[DFT-HSE06] Na4H8InBO8Cl2 (space group P-4m2): alloy formation enthalpy from the P4/nmm parent compounds Na2H4BO4Cl and Na2H4InO4Cl = 0.793 meV/atom